First-principles data

Task: estimate the r2SCAN+rVV10 result for the reaction C2H2(g) → C2H2* (addition to dangling bonds; one C atom bonds to each site) at the two atoms of one dimer (bare Ge and bare Ge) on otherwise H-saturated Si(001)(2×1) (cell cross-section 2.36 nm² parallel to the surface).
Answer: d(C–Ge) in the product (shorter of the two new bonds) 1.98 Å and newly formed C-Ge bond length in the product (longer of two) 1.98 Å